Simulation summary

We ran r²SCAN on interstitial Li at the B core of the 90° Shockley partial in cubic boron arsenide (BAs) (F-43m) (Burgers vector 1/6⟨112⟩, line along ⟨110⟩, glide plane (111), core structure: glide set, with the double-period reconstruction, one defect per 13.5 Å of line) and found that its distance between Li and its closest neighboring atom at the core, charge +1 is 2.15 Å, its Löwdin Q(Li), core site, charge state +1 is 0.77 e, its distance of the lowest-energy site from the dislocation core centre, charge state +1 is 1.3 Å and its excess Voronoi volume, in the undecorated dislocation core, of the lowest-energy site for defect charge +1 is -0.4 %.